| Formula | System | Theory | Remark | Relaxation energy in charge state +2, from the equilibrium geometry of charge state +1 [eV] | HR factor, q = +2, starting at the q = +1 geometry | Effective phonon energy ħΩ in charge state +2, along the +2/+1 configuration coordinate [meV] | Relaxation energy in charge state +1, from the equilibrium geometry of charge state +2 [eV] | HR factor, q = +1, starting at the q = +2 geometry | Effective phonon energy ħΩ in charge state +1, along the +2/+1 configuration coordinate [meV] |
|---|---|---|---|---|---|---|---|---|---|
| GaN | N vacancy next to O replacing N, net spin 0 μB at charge +2 and 1 μB at charge +1, in a metastable form at charge +2 | DD-r2SCAN | the pair isn't bound at some charges; such values missed their lab check | 0.80 | 27 | 26 | 0.75 | 24 | 26 |